At the G0W0 from r2SCAN level, orthorhombic Ba2IrB (barium iridium boride) [Cmcm] (start: r²SCAN) shows a lifetime of electrons at 2 eV by G0W0 of 2.4 fs, an inelastic mean free path of electrons at 2 eV by G0W0 of 0.8 nm, a lifetime of holes at 2 eV by G0W0 of 6.0 fs, an inelastic mean free path of holes at 2 eV by G0W0 of 1.0 nm and an inelastic mean free path of electrons at 5 eV by G0W0 of 0.3 nm. According to HSE06+D3, rhombohedral Bi2SnTe4 (bismuth tin telluride) [R-3m] has a magnetic moment of 0.00 μB/atom. At the DFT-r2SCAN level, rhombohedral Sr21La6O26 (strontium lanthanum oxide) [R3m] shows a bulk modulus of 92 GPa. At the DFT-r2SCAN level, the (111) surface plane of cubic Ca3AlN (calcium aluminum nitride) [Pm-3m] shows a surface energy of 0.65 J/m2.